Calculated properties

ordered Ba$_{0.5}$Sr$_{0.25}$Ca$_{0.25}$S (space group Cmmm) | DFT (LDA) (remark: doubtful: it includes the strain energy of another functional's geometry) | energy of mixing from Sr3CaS4 and Ba3CaS4 in the Cmmm structure: 42.47 meV/atom
ZrNi2Al5 (space group I4/mmm), (100) surface, 6.0 Å film | SG4 (remark: doubtful: it includes the strain energy of another functional's geometry) | surface energy: 2.0 J/m²
Mn$_2$Fe$_9$Pt (space group P2/m), Cu$_{Mn}$, 1 in 6 | DFT-r2SCAN | density of states within about 0.4 eV of the Fermi level: 0.672 states/eV per atom | spin polarisation near the Fermi level: -58.20 % | net spin moment of the cell: 93.71 μB | largest spin moment on one atom: 3.502 μB
Au$_2$Al (space group Pnma) | MACE-MPA-0 (machine-learned potential) | volume: 17 Å³ per atom
TaWV$_2$S$_8$ (space group P$\bar{6}$m2), H$_{i}^{×}$, 36-atom cell | r²SCAN+D3(BJ) | density of states within about 0.4 eV of the Fermi level: 0.282 states/eV per atom | spin polarisation near the Fermi level: -44.28 % | net spin moment of the cell: 6.681 μB | largest spin moment on one atom: 0.971 μB
ordered Ba$_{0.5}$Ca$_{0.5}$N$_2$ (space group C2) | DFT (LDA) | density of states within about 0.4 eV of the Fermi level: 0.473 states/eV per atom
TaFeTe$_2$ (space group P3m1), two-dimensional crystal, 1 layer | r²SCAN+rVV10 | cleavage energy: 0.3 J/m²
Ti$_6$HfCN$_6$ (space group R3m) | PET-OMat-S (machine-learned potential) | elastic constant C44: 170.1 GPa | Poisson's ratio (Hill average): 0.248
indium monophosphide (space group P4$_2$/mnm), (100) surface plane, 14.3 Å film | HSE12s | computed smallest direct gap: 1.808 eV [lab value: bulk InP (sphalerite, F-43m): band gap = 1.35 eV (at Γ)]
Y$_3$RhZn$_2$ (space group P4/mmm) | DFT (LDA) | density of states within about 0.4 eV of the Fermi level: 0.731 states/eV per atom
ordered HgSe$_{0.5}$Te$_{0.5}$ (space group Fdd2) | DFT (LDA) | volume: 31 Å³ per atom
Zr$_4$CoGa (space group P4/mcc), Zr$_{Ga}^{×}$, 24-atom cell, from the pure elements | DFT-PBEsol | defect formation energy: 1.8 eV